Calculated properties

| Compound | Symmetry | Case | Functional | Remark | Equilibrium activation energy of diffusion by vacancies, from its most stable site [eV] |
|---|---|---|---|---|---|
| Re (rhenium) | P63/mmc | solute V atoms | optB86b-vdW on r2SCAN geometries | the same calculation in r2SCAN missed its lab check on differences between solutes | 4.74 |
| Al (aluminium) | Fm-3m | solute Li atoms | r²SCAN | this method missed its lab check on differences between solutes | 1.53 |